| Compound | Symmetry | Case | Functional | Outer atoms move out from slab middle (Zn) [Å] |
|---|---|---|---|---|
| Fe3Rh4Zn intermetallic | R-3m, No. 166 | (0001) surface plane, outermost layer half a layer of Zn, subsurface Rh | r2SCAN | -0.14 |